## AlInSbBi in Pmm2
DFT (LDA) results
formation energy: 0.0 eV per atom

## AuPt$_{2}$ in No. 164
r²SCAN-L results
formation energy: 0.0 eV per atom

## BaSr3SnGe3 in Pmm2
DFT-HSE06 results
formation energy: -0.6 eV per atom

## LuSeF in P4/nmm
DFT-PBEsol results
formation energy: -2.8 eV per atom

## F$_{6}$GaNb in No. 225
vdW-DF results
formation energy: -3.1 eV per atom

## RbVBr6 in C2/m
vdW-DF-cx results
remark: doubtful: it includes the strain energy of another functional's geometry
formation energy: -1.2 eV per atom

## Zr4InGa in I422, #97
DFT-PBEsol results
formation energy: -0.3 eV per atom

## Ba2MgS3 in Immm
MACE-MPA-0 (machine-learned potential) results
formation energy: -1.7 eV per atom